Calculated properties

[r2SCAN+U+rVV10] monoclinic Cd5MnCl12 (cadmium manganese chloride) (space group C2/m): ΔE_hull = 2 meV/atom, density = 3.95 g/cm³
[r2SCAN+rVV10] C12H20CuN12Na2O18 (space group P-1): Weiss constant θ = -0.18 K
[r2SCAN] monoclinic Sr-Au-Zn compound Sr8Au2Zn (space group C2/m): saturation magnetization = 0.005 T, spin polarisation at the Fermi level = 11 %
[r2SCAN+rVV10] monoclinic KCeSiS4 (space group P2_1/m): saturation magnetization = 0.067 T
[r2SCAN+U shifted to the HSE06 gap] orthorhombic SrMg2NiF8 (strontium magnesium nickel fluoride) (space group Cmmm): optical absorption edge at 1 μm⁻¹ (direct transitions only) = 6.98 eV, calculated absorption onset energy minus bandgap = 0.48 eV, optical absorption edge at 10 μm⁻¹ (direct transitions only) = 8.32 eV, 589 nm absorption coefficient due to k-conserving transitions = 0.00 per μm, theoretical maximum power conversion efficiency of a 0.5 μm thick solar cell from direct absorption = 0.0 %
[r2SCAN] Sr2GdRuO6 (space group C2/m): ΔE_hull = 6 meV/atom, cohesive energy (E_coh) = 5.77 eV/atom, density = 6.30 g/cm³
[r2SCAN] tetragonal KBa2Al2F11 (potassium barium aluminum fluoride) (space group I4/mmm): d_NN(Al–F) = 1.77 Å, d_NN(Ba–F) = 2.76 Å, d_NN(K–F) = 2.96 Å
[r2SCAN] hexagonal Mg-Cu-Al compound Mg2CuAl (space group P6_3/mmc): shear elastic modulus = 44.7 GPa, modulus of elasticity = 110 GPa, Poisson's ratio = 0.23, density = 3.33 g/cm³, bulk modulus (K) = 66.4 GPa, universal elastic anisotropy index = 0.24
[r2SCAN] orthorhombic Fe-Pd-Cu compound FePd3Cu (space group Cmcm) (remark: metallic, and in good metals electrons carry most of the heat): K/G = 2.86, longitudinal elastic wave velocity (v_l) = 4.98 km s⁻¹, S-wave velocity V_S = 2.43 km s⁻¹, average elastic wave velocity v_m = 2.73 km s⁻¹, Θ_D = 339 K, κ_ph,min = 0.95 W m-1 K-1
[r2SCAN+U] monoclinic K2TlUBr6 (potassium thallium uranium bromide) (space group C2/m): local magnetic moment on U = 2.77 Bohr magnetons
[r2SCAN] tetragonal YNbSi (yttrium niobium silicide) (space group I4/mmm): fractional change in magnetic moment per fractional change in volume = 0.00, bulk modulus (K) = 106 GPa
[r2SCAN] tetragonal Li2PuCl6 (lithium plutonium chloride) (space group P4_2/mnm): electron effective mass in the ab plane = 6.6 m_e
[r2SCAN+rVV10] monoclinic Hg3NpSe2Cl6 (space group C2/m): volume = 28.4 Å³ per atom
[r2SCAN] triclinic Bi25O38 (bismuth oxide) (space group P1): number of electrons in occupied 6s states per Bi atom = 1.7, normalized first moment of the occupied Bi 6s projected density of states about the VBM = -8.79 eV, number of electrons in occupied 6p states per Bi atom = 1.4, normalized first moment of the occupied Bi 6p projected density of states about the VBM = -3.93 eV, number of electrons in occupied 2p states per O atom = 5.0, normalized first moment of the occupied O 2p projected density of states about the VBM = -2.95 eV
[r2SCAN] B2 DyZn: K_0 = 66 GPa
[r2SCAN+U] orthorhombic Fe2(TeO3)3 (space group Pnma): ΔE_hull = 1 meV/atom, density = 5.70 g/cm³, E_form (SOC) = -1.339 eV/atom